Calculations on Ba3Sr6Ag (P21/m, No. 11) with r2SCAN yield a volume per atom of 54 Å³ per atom. With r2SCAN+rVV10, we obtain for La3NSe3 (Pnma, No. 62) a volume per atom of 26 Å³ per atom. Calculations on ordered Sc2Ga2.5Al0.5 (P4/m, No. 83) with r2SCAN yield a volume per atom of 19 Å³ per atom. With r2SCAN, we obtain for AgInTeS4 (Imma, No. 74) a volume per atom of 24 Å³ per atom. With r2SCAN, we obtain for Cu2MnTiS4 (I-42m, No. 121) a volume per atom of 19 Å³ per atom. With r2SCAN, we obtain for TlCuPaS4 (P21/m) a volume per atom of 23 Å³ per atom. With r2SCAN, we obtain for NbAgAu2 (P4/mmm, No. 123) a volume per atom of 17 Å³ per atom. With r2SCAN, we obtain for YVFe2 (P4/mmm, No. 123) a volume per atom of 16 Å³ per atom.